Calculated properties

r2SCAN+rVV10//rev-vdW-DF2 gives the elementary step CHCHCHCHC* + * → CHCHCHC* + CH* on Si-terminated TiSi2(111) in the C54 phase (remark: not checked against measurements; the surface itself rearranges) a ΔE_rxn (species adsorbed separately) of 0.09 eV. PBE0-D3(BJ)//ωB97X-D3(BJ) predicts that the gas-phase EI fragmentation Ta(SiCl3)Cl4 + e⁻ → [Ta(SiCl3)Cl3]⁺ (rearrangement ion) + Cl + 2e⁻ (remark: not checked against measurements) has a thermochemical reaction threshold ΔE(0 K) of 10.98 eV. rev-vdW-DF2 predicts that CCCC(ads) → 2 C2(ads) on CoAl(110) with Al/Co termination has a length of the breaking C-C bond at the TS of 1.91 Å, a magnitude of the imaginary frequency at the transition state in the rigid-slab approximation of 452 cm^-1, a transition-state net Bader charge of the adsorbate of -3.13 e and a ΔE_ZPE‡ for the forward reaction of -0.06 eV. HSE06 (partly with r2SCAN force constants) + T-matrix and Boltzmann transport gives F on As's site in zinc-blende InAs (space group F-43m) (charge +2, F relaxed off the site, no free-carrier scattering, 1e20 defects/cm³) (remark: the same calculation in r2SCAN missed its lab check on dopants that give free carriers; the defect's scattering is probably a little low) a phonon thermal conductivity k_ph at room temperature for a Casimir length of 20 nm of 2.33 W/m·K, a phonon thermal conductivity k_ph at room temperature for a Casimir length of 100 nm of 3.79 W/m·K and a phonon thermal conductivity k_ph at room temperature for a Casimir length of 1000 nm of 5.77 W/m·K.